crystal  symmetry  system  experimental value  theory  calculated band gap [eV]
Ga2PAs  Pmn21  (001)-plane biaxial strain: +2%, cell clamped out of plane  unstrained GaP0.5As0.5 (alloy, F-43m): band gap 2.05 eV  HSE06@PBE  1.51
CdHgZnSe3  Imm2  -  -  DFT-PBE  0.00
In4GaAlP6  Cm  +3.38% shear strain between [001] and [010]  -  HSE06@PBE  1.71
KLaZr2O6  Fm-3m  -  -  HSEsol  4.29